DFT results

formula, case, method, remark, "E_seg^FS, interstitial solute from bulk CoSi2 to the CoSi2 fracture surface (negative = bound) [eV]"
interstitial B at the Si-terminated CoSi2(111)/N-terminated WC-type TaN(0001) coincidence interface, "one solute atom per 0.86 nm², matched at 7:12 surface cells, rotated by 10.9°, TaN strained by -2.2% and -2.2%", r2SCAN, "not checked against measurements; an idealized interface, with no sites tried inside the TaN; a lower structure may exist; the clean interface may be only metastable; the conductor would break within itself first; the fracture surfaces are metastable", -1.96